Calculated properties

beta-Ga2O3, potassium atom occupying a gallium lattice site, on Ga bonded to 6 O at 2.00 Å on average, magnetization 1 μB per cell at charge +1 and 0 μB per cell at charge 0; DD-r²SCAN (remark: the same atoms are lower as another defect; such barriers missed their lab check, and real ones can be far lower); classical thermal barrier for electron capture from the 1D configuration-coordinate model, starting charge state +1: 0.98 eV; activation barrier for capture of an electron at charge +1, Marcus model: 1.07 eV
zinc-blende GaAs, interstitial chromium atom, charge state +1, 5 unpaired electrons, free-carrier scattering neglected, defect concentration 1 × 10²⁰ cm⁻³; HSE06 (partly with r²SCAN force constants) + T-matrix and Boltzmann transport (remark: the same calculation in r2SCAN missed its lab check on dopants that give free carriers; the defect's scattering is probably a little low; leaves out scattering by the defect's spin or reorientation); lattice thermal conductivity (T = 300 K, boundary mean free path Λ_b = 20 nm): 5.76 W/(m·K); lattice thermal conductivity (T = 300 K, boundary mean free path Λ_b = 100 nm): 11.3 W/(m·K); lattice thermal conductivity (T = 300 K, boundary mean free path Λ_b = 1000 nm): 19.7 W/(m·K)